Simulation summary

| formula | space group | system | theory | remark | result |
|---|---|---|---|---|---|
| Hf2SrBaO6 | P4/mmm | -1% uniaxial deformation along [001] | DFT (PBEsol) | - | strain energy Es 1.573 meV atom⁻¹; uniaxial stress (tension positive) -3.427 GPa |
| NbTaAg2O6 | R3 | +1% isotropic strain within the (0001) plane | PET-OMat-S+D3(BJ) (machine-learned potential) | - | strain energy Es 1.620 meV atom⁻¹; mean in-plane normal stress in the tension-positive convention 2.109 GPa |
| AlAgSSe | R3m | +1.5% isotropic strain within the (0001) plane | DFT (PBEsol) | - | strain energy Es 3.162 meV atom⁻¹; mean in-plane normal stress in the tension-positive convention 1.533 GPa |
| AgKTe | P4/nmm | uniaxial [100] strain of +1.5%, laterally clamped | DFT (PBEsol) | - | strain energy Es 1.042 meV atom⁻¹; uniaxial stress (tension positive) 0.751 GPa |
| niobium oxide diiodide | C2 | uniaxial [001] strain of -3%, laterally clamped | DFT-LDA | doubtful | strain energy Es 8.025 meV atom⁻¹; uniaxial stress (tension positive) -3.436 GPa |
| praseodymium cuprate | I4/mmm | -2% uniaxial deformation along [100] | CHGNet 0.3.0 (machine-learned potential) | - | strain energy Es 1.946 meV atom⁻¹; uniaxial stress (tension positive) -2.399 GPa |
| VHf2N3 | P2/m | +2.4% isotropic strain within the (001) plane | MACE-MPA-0 (machine-learned potential) | - | strain energy Es 15.38 meV atom⁻¹; mean in-plane normal stress in the tension-positive convention 9.261 GPa |
| SnMg2GeO6 | R3 | -0.5% isotropic strain within the (0001) plane | MACE-MPA-0 (machine-learned potential) | - | strain energy Es 0.630 meV atom⁻¹; mean in-plane normal stress in the tension-positive convention -1.859 GPa |